DFT results

With PET-OMat-S (machine-learned potential), we obtain for AgTlSe2 (I-42d) a lowest optical phonon frequency at Γ (imaginary shown as negative) of 31.76 cm^-1.
Calculations on HfSSe (P2/m) (uniaxial strain ∥ [001]: +1%, transverse dimensions constant) with PBE+D3(BJ) yield a lowest optical phonon frequency at Γ (imaginary shown as negative) of 56.82 cm^-1.
With GGA-PBE, we obtain for GaTaC2 (P63mc) a lowest optical phonon frequency at Γ (imaginary shown as negative) of 56.12 cm^-1.
Calculations on ordered Bi2Se1.5Te1.5 (Pm) with MACE-MPA-0+D3(BJ) (machine-learned potential) yield a lowest optical phonon frequency at Γ (imaginary shown as negative) of 14.50 cm^-1.